With PET-OMat-S (machine-learned potential), we obtain for neutral Va_N (next to 1 Ga and 3 In) in ordered Sc0.2In0.6Ga0.2N [R3m] (30-atom supercell, elemental reference states) a formation energy E_f of 1.18 eV.
With HSE06 hybrid DFT, we obtain for neutral Va_N (site 2 of 8) in ordered In0.375Ga0.375Al0.25N [Pm] (32-atom supercell, elemental reference states) (remark: doubtful: it includes the strain energy of another functional's geometry) a formation energy E_f of 3.37 eV.
With vdW-DF-cx, we obtain for neutral Va_Ir in LaIrAl6 [P4/mmm] (32-atom supercell, elemental reference states) (remark: doubtful: it includes the strain energy of another functional's geometry) a formation energy E_f of 3.14 eV.
With DFT (PBEsol), we obtain for neutral Va_C (site 3 of 3) in GeSi2C3 [Cm] (54-atom supercell, elemental reference states) a formation energy E_f of 2.12 eV.
Calculations on a neutral Ge vacancy (site 1 of 3) in SnGe5Te6 [Pm] (24-atom cell, from the pure elements) with r²SCAN+SOC (remark: doubtful: it includes the strain energy of another functional's geometry) yield a formation energy E_f of 0.35 eV.
Calculations on a neutral Au vacancy in NiAuIn4 [P4/mmm] (24-atom cell, from the pure elements) with r²SCAN+SOC yield a formation energy E_f of 1.38 eV.
With DFT (PBEsol), we obtain for neutral Va_Nb (site 3 of 5) in Nb14FePt [P4/mmm] (32-atom supercell, elemental reference states) a formation energy E_f of 2.02 eV.
With r2SCAN meta-GGA, we obtain for neutral Nb_Pt in NbMo4Pt2Cu [P-4m2] (32-atom supercell, elemental reference states) a formation energy E_f of 1.09 eV.